r2SCAN run on Sr4Ir0.5Pd0.5O6 [R-3c], random alloy finished: average magnitude of the local Ir spin moment (atomic spheres) = 0.47 Bohr magnetons
r2SCAN run on AgCu2PSe4(110) surface [I-42m, tetragonal], top layer Se, then 2 Cu, from the bulk band edges finished: valence band maximum below the vacuum level = 5.68 eV
r2SCAN with HSE06 band edges run on Ba2Ca(BO3)2 [C2/m, monoclinic], Ca-site Li, growth conditions most conducive to defect formation (remark: further charges may be stable) finished: ΔE_f(q = 0) with the Fermi energy at the VBM = 1.33 eV, ΔE_f(q = -1) with the Fermi energy at the VBM = 2.67 eV
r2SCAN+rVV10 with HSE06 band edges run on Ba2InSbSe5 [Cmc21, orthorhombic], vacancy on the In sublattice (remark: further charges may be stable; By its imaginary polar vibration the perfect crystal would distort at 0 K, and these numbers are for the undistorted form) finished: charge-state transition level (1+/3+) referenced to the VBM = 0.14 eV, charge-state transition level (1+/3+) under the CBM = 1.33 eV, charge-state transition level (3-/1+) referenced to the VBM = 0.47 eV, charge-state transition level (3-/1+) under the CBM = 1.00 eV
r2SCAN run on Gd2Au2Sn(100) surface [P4/mbm, tetragonal], top layer Sn, then Au finished: work function Φ = 4.48 eV
r2SCAN run on Ti2Co2In [Cmmm, orthorhombic], neutral vacancy on the Ti sublattice, Ti-rich conditions (remark: ends as Co on Ti's site beside a vacancy of Co) finished: formation energy without structural relaxation = 3.60 eV, net magnetic moment change Δμ = 1.7 Bohr magnetons
r2SCAN run on cubic Sc2O3 [Ia-3, cubic], vacancy on the O sublattice next to Sc-site Al finished: pairing energy for (Al_Sc-V_O)^•• from Al_Sc^× + V_O^•• (energy cost of separating the pair) = 0.60 eV, pairing energy for (Al_Sc-V_O)^• from Al_Sc^× + V_O^• (energy cost of separating the pair) = 0.24 eV, pairing energy for (Al_Sc-V_O)^× from Al_Sc^× + V_O^× (energy cost of separating the pair) = 0.07 eV, pairing energy for (Al_Sc-V_O)′ from Al_Sc^× + V_O′ (energy cost of separating the pair) = 0.04 eV
r2SCAN with HSE06 band edges run on orthorhombic MgGeN2 [Pna21, orthorhombic], N on the Ge site, growth conditions most conducive to defect formation finished: formation energy ΔE_f with the Fermi level at the center of the bandgap = 8.22 eV